- PbCdSSe (space group P4/mmm): RPBE density of states within about 0.2 eV of the Fermi level 0.131 states/eV per atom
- AlBN2 (space group P-4m2), shear strain of +2.4% between the [100] and [001] directions: PET-MAD-S 1.6+D3(BJ) (machine-learned potential) lowest optical phonon at the zone centre (negative if imaginary) 447.6 cm⁻¹
- ZrHfO4 (space group Pnc2): SevenNet-0 (machine-learned potential) energy of formation -3.47 eV/atom
- CuLaS2 (space group P21/c), +2% strain applied along the [010] axis: DFT-PBE mean electron mass 0.48 m_e